Task: estimate the DD-r2SCAN result for a Ta–N defect pair (TaHf–NO) in monoclinic hafnium(IV) oxide (most stable configuration of each charge state) (remark: the supercell may bias an open shell's anisotropy; not checked against measurements).
Answer: lowest of the three principal elastic dipole components, charge -1, Fermi level pinned to the VBM (positive = lattice dilation) -2.2 eV, median eigenvalue of Pij for q = -1 and EF = Ev (positive = lattice expansion) -1.0 eV and largest principal value of the elastic dipole tensor in charge state -1 with the Fermi level at the VBM (positive for lattice expansion) 5.2 eV

Q: What does r²SCAN give for a Bi–As defect pair (BiGe–AsGe) in alpha-germanium (most stable configuration of each charge state) (remark: the pair may not be bound)?
A: The lowest of the three principal elastic dipole components, charge +2, Fermi level pinned to the VBM (positive = lattice dilation) is 9.5 eV, the median eigenvalue of Pij for q = +2 and EF = Ev (positive = lattice expansion) is 10.1 eV and the largest principal value of the elastic dipole tensor in charge state +2 with the Fermi level at the VBM (positive for lattice expansion) is 10.1 eV.

Task: estimate the DD-r2SCAN result for C on B's site next to C on N's site in BN (space group F-43m) (in its lowest form at each charge) (remark: not checked against measurements).
Answer: lowest of the three principal elastic dipole components, charge +1, Fermi level pinned to the VBM (positive = lattice dilation) -1.2 eV, median eigenvalue of Pij for q = +1 and EF = Ev (positive = lattice expansion) 3.0 eV and largest principal value of the elastic dipole tensor in charge state +1 with the Fermi level at the VBM (positive for lattice expansion) 4.0 eV

Task: estimate the GGA-PBEsol result for Pd at an interstitial site (Pdᵢ) in cuprite (red copper oxide) (in the lowest-energy configuration along its migration path) (remark: a rival form or path lies close; not checked against measurements).
Answer: minimum principal component of the elastic dipole tensor for q = 0 (positive = expansive) 1.4 eV, median of the three elastic dipole tensor eigenvalues for the defect with charge 0 (positive when the crystal tends to expand) 2.3 eV and largest principal value of the elastic dipole tensor in charge state 0 (positive for lattice expansion) 7.1 eV

Q: What does r²SCAN give for an Y–Ge defect pair (YAl–GeAl) in alpha-aluminum(III) oxide (space group R3̄c) (most stable configuration of each charge state) (remark: not checked against measurements)?
A: The lowest of the three principal elastic dipole components, charge -1, Fermi level pinned to the VBM (positive = lattice dilation) is 18.7 eV, the median eigenvalue of Pij for q = -1 and EF = Ev (positive = lattice expansion) is 49.0 eV and the largest principal value of the elastic dipole tensor in charge state -1 with the Fermi level at the VBM (positive for lattice expansion) is 51.2 eV.

Task: estimate the DD-r2SCAN result for a vacancy–Y defect pair (VO–YHf) in hafnon (hafnium(IV) silicate) (most stable configuration of each charge state) (remark: not checked against measurements).
Answer: lowest of the three principal elastic dipole components, charge -1, Fermi level pinned to the VBM (positive = lattice dilation) 3.3 eV, median eigenvalue of Pij for q = -1 and EF = Ev (positive = lattice expansion) 9.1 eV and largest principal value of the elastic dipole tensor in charge state -1 with the Fermi level at the VBM (positive for lattice expansion) 9.6 eV

Task: estimate the HSE result for the complex formed by a vanadium dopant on a Si site and a P dopant on a Si site in 4H-carborundum (most stable configuration of each charge state) (remark: not checked against measurements).
Answer: minimum principal component of the elastic dipole tensor for q = 0 (positive = expansive) 1.6 eV, median of the three elastic dipole tensor eigenvalues for the defect with charge 0 (positive when the crystal tends to expand) 4.9 eV and largest principal value of the elastic dipole tensor in charge state 0 (positive for lattice expansion) 7.7 eV

Task: estimate the r²SCAN result for a Li–N defect pair (Liᵢ–N_O) in wurtzite zinc monoxide (space group P6₃mc) (most stable configuration of each charge state) (remark: not checked against measurements).
Answer: minimum principal component of the elastic dipole tensor for q = 0 (positive = expansive) 4.9 eV, median of the three elastic dipole tensor eigenvalues for the defect with charge 0 (positive when the crystal tends to expand) 5.0 eV and largest principal value of the elastic dipole tensor in charge state 0 (positive for lattice expansion) 5.8 eV

Q: What does HSE give for an Y–Hf defect pair (YAl–HfAl) in wurtzite aluminium nitride (most stable configuration of each charge state) (remark: not checked against measurements)?
A: The minimum principal component of the elastic dipole tensor for q = 0 (positive = expansive) is 25.7 eV, the median of the three elastic dipole tensor eigenvalues for the defect with charge 0 (positive when the crystal tends to expand) is 30.5 eV and the largest principal value of the elastic dipole tensor in charge state 0 (positive for lattice expansion) is 32.7 eV.